{"compound": "indium orthophosphate (InPO₄)", "space_group": "I-4", "method": "SG4", "elastic stiffness constant C33 [GPa]": 25.73, "elastic stiffness constant C44 [GPa]": 10.70, "VRH Poisson's ratio": 0.255, "polycrystalline longitudinal sound velocity [km s⁻¹]": 3.013, "aggregate shear-wave velocity VS [km s⁻¹]": 1.728, "θD from elastic constants [K]": 218.9}
{"compound": "Ti₃Ir₂In₃", "space_group": "P-62m", "method": "PBEsol", "elastic stiffness constant C33 [GPa]": 263.9, "elastic stiffness constant C44 [GPa]": 76.30, "VRH Poisson's ratio": 0.289, "polycrystalline longitudinal sound velocity [km s⁻¹]": 4.910, "aggregate shear-wave velocity VS [km s⁻¹]": 2.674, "θD from elastic constants [K]": 343.4}
{"compound": "PbFCl-type lanthanum sulfofluoride", "method": "PBEsol", "elastic stiffness constant C33 [GPa]": 143.9, "elastic stiffness constant C44 [GPa]": 49.25, "VRH Poisson's ratio": 0.297, "polycrystalline longitudinal sound velocity [km s⁻¹]": 5.385, "aggregate shear-wave velocity VS [km s⁻¹]": 2.895, "θD from elastic constants [K]": 364.5}
{"compound": "RuTi", "space_group": "R-3m", "method": "r²SCAN", "elastic stiffness constant C33 [GPa]": 354.7, "elastic stiffness constant C44 [GPa]": 139.8, "maximum phonon frequency at Γ (simulation cell) [1/cm]": 282.8, "VRH Poisson's ratio": 0.284, "polycrystalline longitudinal sound velocity [km s⁻¹]": 6.723, "aggregate shear-wave velocity VS [km s⁻¹]": 3.694}